DFT results

## monoclinic NaTaCl6 (P21/c)
r2SCAN+rVV10 results
stiffness matrix element C11: 22.5 GPa
stiffness matrix element C12: 8.9 GPa
stiffness matrix element C13: 9.5 GPa
stiffness matrix element C22: 26.6 GPa
stiffness matrix element C23: 10.4 GPa
stiffness matrix element C33: 22.8 GPa

## monoclinic Cu2SO4 (C2/c)
r²SCAN results
stiffness matrix element C11: 39.7 GPa
stiffness matrix element C12: 19.3 GPa
stiffness matrix element C13: 27.6 GPa
stiffness matrix element C22: 38.9 GPa
stiffness matrix element C23: 30.4 GPa
stiffness matrix element C33: 83.1 GPa